Computed values

MgZnO2 in Pmc21, In on Mg's site, an ordered alloy by DD-RSH-CAM => nearest-neighbour In–O distance, charge state +1 2.03 angstrom, Δr(In) from the lattice site, q = +1 0.03 angstrom, nearest-neighbour In–O distance, charge state 0 2.08 angstrom, Δr(In) from the lattice site, q = 0 0.01 angstrom, nearest-neighbour In–O distance, charge state -1 2.19 angstrom, Δr(In) from the lattice site, q = -1 0.09 angstrom
fluorinated monoclinic HfO2(-111) surface (18.3 F/nm²), surface Hf atom (bonded to 4 F and 4 O; 2.2 Å below the adsorbate-free surface's top heavy atom) beside intact adsorbed PH3, surface coverage 0.76 nm⁻² by HSE06 ΔSCF on r²SCAN+rVV10 geometries (remark: its lab check passed, but had no case like this; the surface is metastable, as it has a lower form; its calibration, in a metal, may not carry over; a bond of the surface opens; less sure for a transition metal in a compound) => Hf 4f7/2 BE (vs. E_vac of the adsorbate-free surface, one-point calibration to experiment) 24.93 eV
bare Cu(111), reaction O2 → O* + O* (dissociative adsorption), 0.88 nm² cell by r²SCAN+rVV10 (remark: this method missed its lab check on barriers) => ΔE‡ (from the adsorbed state) 0.11 eV, transition state energy with respect to the isolated reactants -0.97 eV, reverse barrier 2.44 eV
indium zinc oxide (amorphous, 1 In per 1 Zn), O atom (bonded to 2 In and 1 Zn at 1.95 to 2.15 Å), quenched sample no. 5, free of defects by r²SCAN with semicore states (remark: such values missed their lab check; a learned potential made the glass) => ¹⁷O QCC (C_Q) 2.92 MHz